fluorite CdF2 in Fm-3m by HSE06@PBE → computed E_gap 4.94 eV [experiment: band gap 8.0 eV (approximate)]
ordered HfGe0.5Si0.5O4 in I-4, No. 82, +3% uniaxial strain along [100] by DFT (PBEsol) → unit-cell edge length c 10.36 Å, calculated density 8.038 g/cm^3, mean nearest-neighbour (NN) spacing 1.795 Å, minimum first-shell distance around Hf 2.106 Å, longest Hf bond length in the first coordination shell 2.314 Å, average strain perpendicular to the loading direction -0.924 %